Within r2SCAN, of the electrons alone, at long wavelengths, K3AgBr4 [R3m] is found to have a birefringence of 0.057 and a refraction index of 1.651. Within r2SCAN, of the electrons alone, at long wavelengths, KAuS [Pmma] is found to have a birefringence of 0.803. ZnGeP2S6 [R3] was studied in r2SCAN, of the electrons alone, at long wavelengths, where its birefringence equals 0.244 and its refraction index equals 2.581. Within r2SCAN, of the electrons alone, at long wavelengths, ordered Sn0.5Ge0.5Te [Cm] is found to have a birefringence of 0.518 and a refraction index of 6.280. thorium ditelluride [Fm-3m] was studied in HSE06, of the electrons alone, at long wavelengths, where its birefringence equals 0.000 and its refraction index equals 3.190. Hf2O2(CO3)F2 [Amm2] was studied in HSE06, of the electrons alone, at long wavelengths, where its birefringence equals 0.190 and its refraction index equals 1.552. Within r2SCAN, of the electrons alone, at long wavelengths, Rb2MoSe4 [Pnma] is found to have a birefringence of 0.151 and a refraction index of 2.292. Within r2SCAN, of the electrons alone, at long wavelengths, NaCuHfSe3 [Cmcm] is found to have a birefringence of 0.902 and a refraction index of 2.996. Tl2AcAgTe3 [R3m] was studied in r2SCAN, of the electrons alone, at long wavelengths, where its birefringence equals 0.164 and its refraction index equals 3.026. Within r2SCAN, of the electrons alone, at long wavelengths, Na2AgSb [Cmcm] is found to have a birefringence of 0.896 and a refraction index of 3.222. Within r2SCAN, of the electrons alone, Pd2TeCl2 [Ibam] is found to have a birefringence of 1.377 and a refraction index of 2.949. Pb2BrCl3 [P21/m] was studied in r2SCAN, of the electrons alone, where its birefringence equals 0.066 and its refraction index equals 2.248. monoclinic germanium arsenide [C2/m] was studied in r2SCAN, of the electrons alone, at long wavelengths, where its birefringence equals 0.227 and its refraction index equals 3.620. Within r2SCAN, of the electrons alone, at long wavelengths, CsIO2F2 [Cmcm] is found to have a birefringence of 0.149 and a refraction index of 1.535. CeNBr [P4/nmm] was studied in r2SCAN, of the electrons alone, at long wavelengths, where its birefringence equals 0.617 and its refraction index equals 2.786. CsKSe3 [Cmc21] was studied in r2SCAN, of the electrons alone, at long wavelengths, where its birefringence equals 0.595 and its refraction index equals 2.225. Within r2SCAN, of the electrons alone, at long wavelengths, Tl3SbS4 [I-43m] is found to have a birefringence of 0.000 and a refraction index of 2.614. Within r2SCAN, of the electrons alone, at long wavelengths, Sn3Se2Br2 [R-3m] is found to have a birefringence of 0.999 and a refraction index of 3.468. Within r2SCAN, of the electrons alone, at long wavelengths, AgPbCl3 [R3c] is found to have a birefringence of 0.074 and a refraction index of 2.028. beta-Zn2(SeO3)Cl2 was studied in r2SCAN, of the electrons alone, at long wavelengths, where its birefringence equals 0.078 and its refraction index equals 1.755. Measurements on Zn2(SeO3)Cl2 (sophiite, Pccn) find a refractive index of 1.709 (at 589 nm, least principal value). Within r2SCAN, of the electrons alone, at long wavelengths, BiCdO2I [Cmcm] is found to have a birefringence of 0.149 and a refraction index of 2.423. Within r2SCAN, of the electrons alone, at long wavelengths, BiSnSe2Br [C2/m] is found to have a birefringence of 0.808 and a refraction index of 3.718. Within r2SCAN, of the electrons alone, at long wavelengths, HgPtS2 [C2/m] is found to have a birefringence of 0.897 and a refraction index of 3.157. Within HSE06, of the electrons alone, at long wavelengths, AgAsSe2 [R-3m] is found to have a birefringence of 1.356 and a refraction index of 4.840.